Task: estimate the linear response in PBEsol result for LiPtAl₂ (Fm3̄m).
Answer: λ_e-ph 0.30

Q: What does linear response in PBEsol give for RaSr (Pm3̄m)?
A: The λ_e-ph is 0.24.

Task: estimate the linear response in PBEsol result for LiTi₃P₄ (R3̄m).
Answer: λ_e-ph 0.51

Q: What does linear response in PBEsol give for BaPdSb (P-6m2)?
A: The λ_e-ph is 0.51.

Task: estimate the linear response in PBEsol result for TiNbCN (R3m).
Answer: λ_e-ph 0.60

Q: What does linear response in r²SCAN give for LiTl (Pm-3m)?
A: The λ_e-ph is 0.82.

Q: What does linear response in PBEsol give for Li₅H (R3̄m)?
A: The λ_e-ph is 0.59.

Task: estimate the linear response in PBEsol result for Sc₂ZrP₂H₂ (R3̄m).
Answer: λ_e-ph 0.19

Q: What does linear response in PBEsol give for Zr₆OsPb₂ (P6̄2m)?
A: The λ_e-ph is 1.09.

Task: estimate the linear response in PBEsol result for LaCoIn5 (P4/mmm).
Answer: λ_e-ph 0.21

Q: What does linear response in PBEsol give for Cs3Ga8Sn (I-4m2)?
A: The λ_e-ph is 0.86.

Task: estimate the linear response in PBEsol result for LaIrIn₅ (P4/mmm).
Answer: λ_e-ph 0.26